Simulation summary

formula, space group, theory, shear modulus [GPa], Young's modulus [GPa]
BCuSe2, "P-4m2, #115", r2SCAN+rVV10, 51, 130
Al8O14Sn, "C2/m, #12", r²SCAN, 92, 235